| formula | case | theory | remark | result |
|---|---|---|---|---|
| H-transfer step from adsorbed NH2N to the Mo(110) surface, NH2N* → NHN* + H* | - | rev-vdW-DF2 | - | N-H separation at the saddle point for the dissociating bond 1.45 Å; absolute value of the transition-state imaginary frequency, frozen slab 1272 cm⁻¹; net Bader charge of the adsorbate at the transition state -1.07 e; E_ZPE(TS) − E_ZPE(IS) -0.23 eV |
| reaction Mo((CH3)3CNH)((CH3)3CN)(NH3)* → Mo((CH3)3CNH2)((CH3)3CN)(NH2)* on Mo/N-terminated β-Mo2N(001) | - | rev-vdW-DF2 | the program warned about an electronic state; further bonds break past the saddle | N-H separation at the saddle point for the dissociating bond 1.38 Å; transition-state N–H distance for the bond being formed 1.26 Å; absolute value of the transition-state imaginary frequency, frozen slab 1181 cm⁻¹; net Bader charge of the adsorbate at the transition state -0.47 e; E_ZPE(TS) − E_ZPE(IS) -0.16 eV |
| the reaction NH3* → NH2* + H* on Ru(0001) precovered with 1.3 PhEt per nm² | 1.59 nm² cell, PhEt: ethylbenzene | rev-vdW-DF2 | - | N-H separation at the saddle point for the dissociating bond 1.56 Å; absolute value of the transition-state imaginary frequency, frozen slab 1140 cm⁻¹; net Bader charge of the adsorbate at the transition state -0.29 e; E_ZPE(TS) − E_ZPE(IS) -0.25 eV |
| reaction Ti(N(CH3)2)Cp(NH)* → Ti(HN(CH3)2)CpN* on N/Ti-terminated TiN(100) | - | rev-vdW-DF2 | further bonds break past the saddle | N-H separation at the saddle point for the dissociating bond 1.46 Å; transition-state N–H distance for the bond being formed 1.27 Å; absolute value of the transition-state imaginary frequency, frozen slab 1207 cm⁻¹; net Bader charge of the adsorbate at the transition state -0.39 e; E_ZPE(TS) − E_ZPE(IS) -0.10 eV |
| NH3* + F* → NH2* + HF* on Al-terminated Al3Ta(110) | - | rev-vdW-DF2 | - | N-H separation at the saddle point for the dissociating bond 1.84 Å; transition-state H–F distance for the bond being formed 0.98 Å; absolute value of the transition-state imaginary frequency, frozen slab 167 cm⁻¹; net Bader charge of the adsorbate at the transition state -0.89 e; E_ZPE(TS) − E_ZPE(IS) -0.07 eV |
| the reaction NH2NH* → NH2N* + H* on Ir(111) | - | rev-vdW-DF2 | - | N-H separation at the saddle point for the dissociating bond 1.46 Å; absolute value of the transition-state imaginary frequency, frozen slab 1175 cm⁻¹; net Bader charge of the adsorbate at the transition state -0.18 e; E_ZPE(TS) − E_ZPE(IS) -0.19 eV |
| reaction Hf(N(CH3)2)(NH2)* → Hf(N(CH3)2)(NH)* + H* on Hf/N-terminated HfN(100) | - | rev-vdW-DF2 | the program warned about an electronic state; the barrier may be too low, as DFT didn't follow the whole path | N-H separation at the saddle point for the dissociating bond 1.43 Å; absolute value of the transition-state imaginary frequency, frozen slab 1320 cm⁻¹; net Bader charge of the adsorbate at the transition state -0.43 e; E_ZPE(TS) − E_ZPE(IS) -0.15 eV |
| the reaction CNH* → CN* + H* on Ni(111) | - | rev-vdW-DF2 | - | N-H separation at the saddle point for the dissociating bond 1.38 Å; absolute value of the transition-state imaginary frequency, frozen slab 1204 cm⁻¹; net Bader charge of the adsorbate at the transition state -0.55 e; E_ZPE(TS) − E_ZPE(IS) -0.16 eV |
| the reaction Ta(NH3)Br* → Ta(NH2)Br* + H* on N-terminated ε-TaN(10-11) | - | rev-vdW-DF2 | - | N-H separation at the saddle point for the dissociating bond 1.28 Å; absolute value of the transition-state imaginary frequency, frozen slab 1291 cm⁻¹; net Bader charge of the adsorbate at the transition state 0.80 e; E_ZPE(TS) − E_ZPE(IS) -0.14 eV |
| reaction of adsorbed NH3 with adsorbed F to give adsorbed NH2 and HF on the Si-terminated hexagonal MoSi2(10-11) surface | - | rev-vdW-DF2 | - | N-H separation at the saddle point for the dissociating bond 1.49 Å; transition-state H–F distance for the bond being formed 1.06 Å; absolute value of the transition-state imaginary frequency, frozen slab 133 cm⁻¹; net Bader charge of the adsorbate at the transition state -0.78 e; E_ZPE(TS) − E_ZPE(IS) -0.11 eV |
| the reaction CH3C(CH2)NH2* → CH3C(CH2)NH* + H* on Cu(111) | - | rev-vdW-DF2 | - | N-H separation at the saddle point for the dissociating bond 1.67 Å; absolute value of the transition-state imaginary frequency, frozen slab 890 cm⁻¹; net Bader charge of the adsorbate at the transition state -0.29 e; E_ZPE(TS) − E_ZPE(IS) -0.24 eV |